DFT results

Q: What does LDA give for the (100) face of KLiZnTe2 (C2/m) (film 12.0 angstroms in thickness)?
A: The ionization potential (IP) is 4.18 eV.